Computed values

At the r²SCAN+rVV10 level, P6Si2Sr5 [#55] shows an rms displacement of P along the a axis at 298 K of 0.086 Å, a P rms displacement from equilibrium along b, ⟨u_b²⟩^(1/2), at 298 K of 0.088 Å and an rms displacement of P along c at 298 K of 0.092 Å.
According to r²SCAN+rVV10, GaPSe4 [#82] has an rms displacement of Ga along c at 298 K of 0.111 Å, a √⟨u_⊥c²⟩ of Ga at 298 K of 0.111 Å, an rms displacement of P along c at 298 K of 0.099 Å, a √⟨u_⊥c²⟩ of P at 298 K of 0.103 Å, an rms displacement of Se along c at 298 K of 0.130 Å and a √⟨u_⊥c²⟩ of Se at 298 K of 0.116 Å.
At the DFT-r2SCAN level, Ba3Ga2N4 [#52] shows an rms displacement of Ba along the a axis at 298 K of 0.100 Å, a Ba rms displacement from equilibrium along b, ⟨u_b²⟩^(1/2), at 298 K of 0.109 Å, an rms displacement of Ba along c at 298 K of 0.101 Å, an rms displacement of Ga along the a axis at 298 K of 0.082 Å, a Ga rms displacement from equilibrium along b, ⟨u_b²⟩^(1/2), at 298 K of 0.074 Å and an rms displacement of Ga along c at 298 K of 0.084 Å.
At the DFT-r2SCAN level, indium fluoride [#167] shows an rms displacement of In along c at 298 K of 0.091 Å, a √⟨u_⊥c²⟩ of In at 298 K of 0.101 Å, an rms displacement of F along c at 298 K of 0.137 Å and a √⟨u_⊥c²⟩ of F at 298 K of 0.132 Å.
At the DFT-r2SCAN level, CsN7P4 [#62] shows an rms displacement of Cs along the a axis at 298 K of 0.085 Å, a Cs rms displacement from equilibrium along b, ⟨u_b²⟩^(1/2), at 298 K of 0.082 Å, an rms displacement of Cs along c at 298 K of 0.088 Å, an rms displacement of P along the a axis at 298 K of 0.053 Å, a P rms displacement from equilibrium along b, ⟨u_b²⟩^(1/2), at 298 K of 0.052 Å and an rms displacement of P along c at 298 K of 0.051 Å.
At the r²SCAN+rVV10 level, As2Ba3O [#55] shows an rms displacement of O along the a axis at 298 K of 0.139 Å, an O rms displacement from equilibrium along b, ⟨u_b²⟩^(1/2), at 298 K of 0.149 Å and an rms displacement of O along c at 298 K of 0.092 Å.
According to DFT-r2SCAN, Ca2InO6Ru [#14] has an rms displacement of Ca along the a axis at 298 K of 0.083 Å, a Ca rms displacement from equilibrium along b, ⟨u_b²⟩^(1/2), at 298 K of 0.078 Å, an rms displacement of Ca along c at 298 K of 0.087 Å, an rms displacement of In along the a axis at 298 K of 0.064 Å, an In rms displacement from equilibrium along b, ⟨u_b²⟩^(1/2), at 298 K of 0.061 Å and an rms displacement of In along c at 298 K of 0.065 Å.
At the r²SCAN+U level, SrNi(SO4)2 [R-3] shows an rms displacement of Sr along c at 298 K of 0.117 Å, a √⟨u_⊥c²⟩ of Sr at 298 K of 0.096 Å, an rms displacement of Ni along c at 298 K of 0.082 Å, a √⟨u_⊥c²⟩ of Ni at 298 K of 0.074 Å, an rms displacement of S along c at 298 K of 0.079 Å and a √⟨u_⊥c²⟩ of S at 298 K of 0.069 Å.